## N2OSi2 [No. 36], sinoite-type structure with c < b < a, uniaxial tensile loading along [010], all other stress components relaxed to zero
RPBE results
remark: the same calculation in r2SCAN missed its lab check
ideal tensile strength (first maximum of the true stress): 45.9 GPa

## TaBr5 adsorbed on Al-terminated Al3Ta(110) precovered with 17.2 Al per nm², 1.4 nm² cell
optB88-vdW//rev-vdW-DF2 results
remark: the same calculation in rev-vdW-DF2 missed its lab check on clean surfaces
adsorption energy ΔE_ads (exothermic negative): -1.51 eV
weakening of adsorption relative to the clean surface (positive if weaker): 0.86 eV

## thermal ALD of Mo on Mo(111) using CpMo(CO)2(NO) followed by O2, doses: 10 Pa for 2 s then 100 Pa for 10 s, with 5 s purges
a mean-field microkinetic model on r²SCAN+rVV10//rev-vdW-DF2 (worse than guessing on published processes) results
remark: this model missed its lab check; the growth of metal is probably false, as such processes give oxides; the precursor already loosens a ligand as it lands; the model has no sink for the precursor's carbon, so any that stays limits growth; saturation is unsure, as dense layers rebuild the surface
minimum temperature of the ALD window, scanned from 50 to 400 °C: 375 °C

## RuSi [No. 221], Ta diffusing by the vacancy mechanism, substitutional on the Ru site, paired with V_Ru
PBEsol on r²SCAN geometries results
remark: not checked against measurements
E_b(solute–vacancy), with E_b > 0 for attraction: -0.05 eV

## gas-phase dissociative electron attachment e⁻ + Mg(EtCp)(NH2) → Mg(EtCp)⁻ + NH2
PBE0-D3(BJ)//ωB97X-D3(BJ) results
remark: not checked against measurements
thermodynamic threshold energy at 0 K: 2.43 eV

## gaseous SiMe3(SH), name: trimethyl(sulfanyl)silane
G0W0@ωB97X-D3(BJ)//ωB97X-D3(BJ) results
remark: not checked against measurements
binding energy of occupied level 9, counted from the highest, with levels of like energy grouped: 22.1 eV
binding energy of occupied level 10, counted from the highest, with levels of like energy grouped: 22.3 eV
binding energy of occupied level 11, counted from the highest, with levels of like energy grouped: 23.3 eV

## In-Ga-Zn oxide (amorphous, 1:3:6 metal atomic ratio), O atom (bonded to 1 In, 1 Ga and 1 Zn; to 1 In, 1 Ga and 2 Zn without the defect; 1.75 Å from the defect) at interstitial H (charge -1; as a hydroxyl; nearest metals Zn at 2.6 Å, Zn at 2.6 Å, Zn at 2.6 Å, Ga at 2.6 Å and Zn at 2.8 Å)
r²SCAN results
remark: such values missed their lab check; a learned potential made the glass; it may ionize in a larger cell; metals trap two of the electrons, and in HSE06 such forms are almost never as stable as charge +1; includes a lasting rearrangement of the glass; the sign means little, as η is near 1
¹⁷O quadrupolar coupling constant C_Q: -1.76 MHz
quadrupolar asymmetry parameter η_Q: 0.91

## Ti2N [P42/mnm], interstitial B, most stable site, B taken from α-rhombohedral B
PBEsol on rescaled r²SCAN geometries results
remark: not checked against measurements
dissolution energy neglecting zero-point vibrations: 0.55 eV

## Al2Cu [No. 140], C16 structure, (011)[11-1] shear, all other stress components relaxed
RPBE results
remark: the same calculation in r2SCAN missed its lab check
ideal shear strength τ_max (first peak of true stress vs. strain): 7.09 GPa

## wurtzite-phase AlN(0001) layer between two aluminum (111) contacts held at the same potential, 8 cation planes thick, fcc Al strained to fit the film, abrupt single-domain model, polarized from bottom to top, with one N vacancy in the outermost layer at the bottom interface, one per 58 Å², neutral cell
r²SCAN+rVV10 results
remark: not checked against measurements; an electrode reconstructed
relaxed d_min(vac–N): 2.94 Å
relaxed d_min(vac–Al): 1.78 Å

## polar Pca2_1 HfO2(001) slab between the Ti faces of two TiN(111) electrodes shorted together, 8 cation planes thick, rock-salt TiN strained to fit the film, abrupt single-domain model, polarization counted from cubic fluorite, with 1/2 O added and 1/2 H added for each outermost cation at its top interface, polarized toward the top interface, at the interface that the polarization points toward
r²SCAN+rVV10 results
remark: not checked against measurements
maximum O–cation rumpling at the film's termination (positive for O outward): 1.57 Å

## Cu [No. 225], (111) cleavage with Mn replacing Cu atoms at the fracture plane, Mn coverage of the plane 18.09 atoms nm⁻² or 1 per primitive 1×1 cell, no net cell charge, cleavage through a 2.06 Å interlayer gap
r²SCAN results
largest site magnetic moment with the two halves pulled rigidly apart by 2.2 Å: 3.53 μB
largest magnetic moment on any atom after complete rigid separation: 3.54 μB

## (0001)-oriented β-Si3N4 with 6.0 NH2 and 6.0 NH surface species per nm², band of the antisymmetric Si-C stretch of CH3 bonded to Si (mixed with the rock of CH3 bonded to Si; the lower in wavenumber of 2 such; one mode per cell) at the reacting site after the step N-H* + SiMe3(NMe2) → N-SiMe2(NMe2)* + CH4, lateral cell size 1.5 nm²
rev-vdW-DF2 results
remark: such values missed their lab check in r2SCAN+rVV10; the product may have lower forms
harmonic frequency: 660 cm⁻¹

## rhombohedral LaAlO3 [R-3c], Bi on Al's site
r²SCAN with HSE06 band edges results
remark: such peaks were too low in GaN
luminescence peak if a centre of charge 0 captures a hole radiatively: 1.95 eV

## rutile TiO2 with 1 Ti replaced by Er and 1 by Ta in a supercell of 16 formula units, energetically most favorable arrangement found, stress-free monoclinic cell (Cm)
DFT-LDA results
remark: not checked against measurements; the rutile cell can't hold a distortion that may lower it; 4f levels left out
calculated electronic band gap: 1.79 eV

## amorphous indium zinc oxide with an atomic In:Zn ratio of 5:1, In atom (with a share of the trapped electrons; neighbours O at 2.09, 2.17, 2.17 and 2.17 Å; nearest metal In at 2.87 Å; 2.67 Å from the defect) at interstitial H (charge -1; as a hydroxyl; nearest metals Zn at 2.5 Å, Zn at 2.6 Å, In at 2.7 Å, In at 2.7 Å and In at 2.8 Å)
r²SCAN results
remark: a learned potential made the glass; it may ionize in a larger cell; metals trap two of the electrons, and in HSE06 such forms are almost never as stable as charge +1
Δn_s in the atomic sphere relative to the same atom without the defect: 0.08

## NV [No. 187], solute Ta atoms, element-rich limits at μ_i = μ_i(pure element) or where a vacancy formation energy reaches zero, other compounds neglected
r²SCAN results
remark: this method missed its lab check
equilibrium activation energy for diffusion by the V vacancy mechanism, relative to its most stable site (V-rich limit): 7.16 eV
equilibrium activation energy for diffusion by the V vacancy mechanism, relative to its most stable site (N-rich limit): 4.45 eV

## the reaction Pt(CH3)2(CO)2(g) + 3 O3(g) → Pt(s) + 5/2 CO2(g) + 3 O2(g) + 3/2 CH4(g)
rev-vdW-DF2 results
remark: this method missed its lab check, putting depositions too far uphill
reaction energy without zero-point or thermal corrections: -12.54 eV
reaction free energy at 200 °C with each gas at 1 bar: -14.10 eV
reaction free energy at 300 °C with each gas at 1 bar: -14.44 eV
reaction free energy at 400 °C with each gas at 1 bar: -14.76 eV

## HfO2 (amorphous, 6.7 surface F per nm²), O atom (bonded to C, and to Hf of the surface) of intact adsorbed acetic acid, adsorbate coverage of 0.84 per nm²
r²SCAN ΔSCF on r²SCAN+rVV10 geometries results
remark: its lab check passed, but had no case like this; one small patch, and a learned potential made the glass; the surface is metastable, as it has a lower form; at best metastable, as a reacted form is lower; a bond of the surface opens
O 1s binding energy (referenced to the vacuum level of the adsorbate-free surface, calibrated to one measured line): 538.78 eV
O 1s chemical shift referenced to the substrate's own O 1s line: 3.15 eV
initial-state component of the O 1s binding energy shift with respect to the substrate line: 1.67 eV
final-state relaxation term in BE(O 1s) − BE(substrate O 1s): 1.48 eV

## Si(001)–SiO2 interface, O atom (bonded to 1 H at 0.97 Å and 1 Si at 1.61 Å with an angle of 117°; 3.5 Å from the defect's centre; 4.0 Å into the amorphous SiO2 from the interface) at a Si dangling bond (backed by three O) with added S (charge 0; spin moment 1 μB; 2.9 Å into the amorphous SiO2 from the interface) in a stack
HSE results
remark: one small model of the interface
ground-state intrinsic atomic orbital charge q_IAO of O: -0.85 e

## amorphous InGaZnO4, Zn atom (neighbours O at 1.89, 2.04, 2.07, 2.11 and 2.37 Å; nearest metal Zn at 2.93 Å; 2.5 Å from the defect) at interstitial H (charge +1; as a hydroxyl; nearest metals In at 2.5 Å, Zn at 2.5 Å, Zn at 2.5 Å, Ga at 2.8 Å and Zn at 3.1 Å)
r²SCAN results
remark: such values missed their lab check; a learned potential made the glass
C_Q (e²qQ/h) of ⁶⁷Zn: -17.6 MHz
quadrupolar asymmetry parameter η_Q: 0.15

## bare W(110), adsorbed product of the step Et* → CH2=CH2* + H* (earlier: Et is adsorbed alone), coverage 0.88 per nm²
r²SCAN on r²SCAN+rVV10 geometries results
remark: the product may have lower forms
Φ (with adsorbate): 4.40 eV

## orthorhombic antipolar Hf0.75Zr0.25O2 (space group No. 61, Pbca) containing strontium on 3.12% of its cation sites and charge-balancing oxygen vacancies on 1.56% of its O sites, relaxed lattice parameters and positions (zero stress), one Hf23Zr8SrO63 SQS, no configurational averaging
r²SCAN+rVV10 results
remark: not checked against measurements
energy relative to the polar orthorhombic Pca2_1 phase: -19.7 meV per formula unit

## Si0.5Ge0.5(100)-2×1 with one H saturating the dangling bond of each dimer atom, etch step (*Ge)2(*SiH)Ge• + CHF3(g) → (*Ge)2(*SiH)GeF + CHF2(g) (the dangling bond taking F from CHF3), periodic slab with a lateral area of 1.22 nm²
r²SCAN+rVV10 results
remark: its k-points omit Γ, so the gap may be too wide; one random arrangement of the alloy
highest occupied orbital energy of the initial slab on the absolute vacuum scale: -4.99 eV
E_LUMO (slab, before reaction, vs. vacuum): -4.10 eV
vacuum-aligned highest occupied level of the product slab, free of gaseous products: -5.38 eV